Simulation summary

the fourth transition state in the aqueous cleavage of the Si-N bond of Si(NH2)2F-NHSiH3 (a cluster model of silicon nitride) by water (2 further explicit waters, in pure water, associative path; at this point: H transfer) was studied in B3LYP-D4/C-PCM, where its interatomic distance r(Si-N) for the bond to the departing group equals 2.004 Å and its absolute value of the imaginary frequency equals 664 cm⁻¹.

Chromium at the scandium position in cubic Sc$_2$O$_3$ (Wyckoff 8a site, 6-fold coordinated by O, mean neighbour distance 2.12 Å) was studied in DFT-HSE06 (remark: this method missed its lab check on levels), where its no-phonon line energy for electron trapping by the defect in charge state +1 equals 4.32 eV, its E$_{rel}$ (e⁻ capture at q = +1) equals 1.06 eV, its mean phonon energy of the q → q − 1 electron-capture transition with q = +1 equals 78 meV, its HR factor S, lower limit (e⁻ capture, charge state +1) equals 13.5, its classical ΔE$_b$ for nonradiative electron capture at charge +1 equals 2.51 eV and its vertical emission energy for radiative electron capture by the +1 state equals 3.26 eV.

Within DFT-r2SCAN, a Zn atom (neighbours O at 1.90, 1.96 and 1.98 Å; nearest metal Zn at 3.14 Å; 2.8 Å from the defect) at interstitial H (charge +1; as a hydroxyl; nearest metals Zn at 2.3 Å, Ga at 2.4 Å, Zn at 2.8 Å, In at 3.0 Å and Ga at 3.1 Å) in amorphous InGaZnO$_4$ (remark: not checked against measurements; a learned potential made the glass; the structure isn't a minimum in HSE06; includes a lasting rearrangement of the glass; without the cell's charged background, about 0.2 eV higher per unit of positive charge; with the core hole its sign may differ) is found to have a Zn 1s binding energy shift without final-state effects, relative to the Zn average in the defect-free film of 0.45 eV and a Zn 1s binding energy shift in the initial-state approximation, relative to the same atom without the defect of 0.42 eV.

Within r²SCAN on r²SCAN+rVV10 geometries, a C atom (bonded to H, N and C; one of 2 alike) of intact adsorbed pyridine on bare monoclinic-phase HfO$_2$ (-111) substrate (areal coverage of 0.76 per square nanometer) is found to have a ground-state q$_{Bader}$(C) of 0.49 e, a Bader charge on C in the core-hole state, including the charge of the hole of -0.72 e, a Bader electrons gained by the adsorbate upon core-hole creation (overestimates the charge transfer) of 0.17 and a difference between the highest and lowest initial-state C 1s shifts of like atoms of 0.06 eV.

Within DFT-r2SCAN, an isolated 0.69 nm thick (111) slab of TiAl intermetallic in P4/mmm (hkl in the 4-atom cell basis, number of atomic layers = 3) (remark: this method missed its lab check on elements' work functions; magnetic here, unlike the bulk, perhaps spuriously) is found to have a work function of 4.37 eV.

Within LAK on r²SCAN geometries, an O atom (bonded to 1 Ga and 3 Zn at 1.85 to 2.08 Å) in a-In–Ga–Zn–O with cation ratio In:Ga:Zn = 2:1:2 (quenched sample no. 3, free of defects) (remark: such values missed their lab check; a learned potential made the glass) is found to have a C_Q(¹⁷O) of -2.69 MHz.

Within CCSD(T)//PBE0-D3(BJ), the gas-phase reaction Ta(NtBu)Me3 → Ta(NtBu)Me2 + Me is found to have a BDE_298 of 336.9 kJ mol⁻¹.

Within DFT-PBEsol, tetragonal (P42/nmc) Hf0.5Zr0.5O2 with Y on 12.5% of the cation sites and compensating vacancies on 3.12% of the O sites (clamped to the polar phase's (001) plane at 0% biaxial strain, in its own lowest orientation, one quasi-random Hf14Zr14Y4O62 cell) (remark: not checked against measurements; the tetragonal cell is distorted, and is tetragonal only on average) is found to have a one third of the trace of the optical dielectric tensor of 5.16.